First-principles data

- Rb2LaGaO4 (I-4, no. 82): r2SCAN electron effective mass in the ab plane 0.50 m₀, electron effective mass along the c axis 0.45 m₀
- BiMg2O2(AsO4) (Cmcm, no. 63): r2SCAN electron effective mass along the c axis 0.44 m₀, electron effective mass along a 0.89 m₀, electron effective mass along b 47 m₀
- C9H16CuN2O7 (P-1): r²SCAN+rVV10 conduction-band effective mass along the [10−1] axis 32 m₀
- Ag2MnPuO6 (R-3, no. 148): r2SCAN electron effective mass in the ab plane 2.3 m₀, electron effective mass along the c axis 2.0 m₀
- Sr4TeS3 (R-3m, no. 166): r²SCAN+rVV10 electron effective mass in the ab plane 0.40 m₀, electron effective mass along the c axis 0.42 m₀
- K2PuSe3 (C2/m, no. 12): r²SCAN+rVV10 electron effective mass along a 5.2 m₀, electron effective mass along b 14 m₀
- CsAu2F7 (C2/c, no. 15): r2SCAN effective mass mn* for electrons 17° away from the a axis 1.3 m₀, electron effective mass me* at 17° from the (001) normal 28 m₀
- Cd2P6O17 (P21/c, no. 14): r2SCAN electron effective mass me* at 10° from the (001) normal 0.51 m₀, electron effective mass along b 0.56 m₀, effective mass mn* for electrons 10° away from the a axis 0.60 m₀
- MgV4O10 (P-1): r²SCAN+U electron effective mass at 34° from the b axis 1.9 m₀, effective mass mn* for electrons 16° away from the a axis 2.7 m₀, electron effective mass me* at 30° from the (001) normal 7.1 m₀
- BaPo(BO3)2 (R-3): r2SCAN electron effective mass in the ab plane 0.70 m₀, electron effective mass along the c axis 1.4 m₀
- LiSr3As2H (Pnma, no. 62): r2SCAN electron effective mass along a 0.64 m₀, electron effective mass along b 0.95 m₀, electron effective mass along the c axis 2.4 m₀
- RbScW2O8 (P-3m1, no. 164): r2SCAN electron effective mass in the ab plane 0.97 m₀, electron effective mass along the c axis 5.1 m₀
- KMgRhF6 (Imma, no. 74): r2SCAN electron effective mass along b 1.1 m₀, electron effective mass along a 41 m₀
- SrNi2F6 (P-31m, no. 162): r²SCAN+U electron effective mass in the ab plane 11 m₀, electron effective mass along the c axis 8.2 m₀
- Pb2TeO6 (P-31c, no. 163): r2SCAN electron effective mass in the ab plane 0.43 m₀, electron effective mass along the c axis 0.51 m₀
- CaAl2SiO6 (P2/c): r2SCAN electron m* at 11° relative to [101] 0.42 m₀, electron effective mass along b 0.47 m₀, electron m* at 23° relative to [10−1] 0.49 m₀
- Cs6Au2BrCl3 (C2/m, no. 12): r²SCAN+rVV10 electron effective mass along b 0.57 m₀, electron effective mass me* at 6° from the (001) normal 0.71 m₀, effective mass mn* for electrons 6° away from the a axis 1.1 m₀
- TiSn7O16 (Immm, no. 71): r2SCAN electron effective mass along the c axis 0.25 m₀, electron effective mass along a 0.29 m₀, electron effective mass along b 0.31 m₀
- Li2TeS3 (P21/c, no. 14): r2SCAN electron effective mass along a 0.11 m₀, electron effective mass along b 2.6 m₀, electron effective mass along the c axis 2.8 m₀
- C22H30MgO10 (P-1, no. 2): r²SCAN+rVV10 effective mass mn* for electrons 5° away from the a axis 2.7 m₀, electron m* at 9° relative to [01−1] 11 m₀
- Ra3SrSn2O6 (P-3m1): r2SCAN electron effective mass in the ab plane 0.49 m₀, electron effective mass along the c axis 1.9 m₀
- MgTi8O16 (P1, no. 1): r²SCAN+U electron effective mass at 9° from the b axis 1.2 m₀, electron effective mass me* at 8° from the (001) normal 3.1 m₀, electron eff. mass (6° off the (100) normal) 16 m₀
- K2CdZrO4 (P2/m): r2SCAN effective mass mn* for electrons 3° away from the a axis 0.34 m₀, electron effective mass along b 0.41 m₀, electron effective mass me* at 3° from the (001) normal 0.60 m₀
- Re4O9Cl8 (P-1, no. 2): r²SCAN+rVV10 electron m* at 9° relative to [110] 19 m₀, electron m* at 8° relative to [1−10] 25 m₀
- Tl3LaNd2Te6 (C2/m, no. 12): r²SCAN+rVV10 electron effective mass along a 0.44 m₀, electron effective mass along b 0.48 m₀, conduction-band effective mass normal to the (001) plane 2.6 m₀
- Na2ZrGeS5 (Cmc21): r2SCAN electron effective mass along a 0.19 m₀, electron effective mass along the c axis 0.67 m₀, electron effective mass along b 3.5 m₀
- CuHF3 (P21/c, no. 14): r2SCAN electron effective mass along the c axis 12 m₀, electron effective mass m* parallel to the reciprocal axis a* 46 m₀
- FeAsO4 (P3121, no. 152): r²SCAN+U electron effective mass in the ab plane 19 m₀
- KLaSe2 (R-3m): r²SCAN+rVV10 electron effective mass in the ab plane 0.64 m₀, electron effective mass along the c axis 0.69 m₀
- WO3 (Pnma): r2SCAN electron effective mass along b 0.28 m₀, electron effective mass along a 0.33 m₀, electron effective mass along the c axis 0.35 m₀; vs experiment: WO3 (P21/c): electron mass 0.9 m_e (298 K, approximate value)
- BeGeSb2 (I-42d, no. 122): r²SCAN+rVV10 electron effective mass in the ab plane 0.25 m₀, electron effective mass along the c axis 0.50 m₀
- Li2PaO3 (Cmmm, no. 65): r2SCAN electron effective mass along b 0.50 m₀, electron effective mass along the c axis 0.70 m₀, electron effective mass along a 0.78 m₀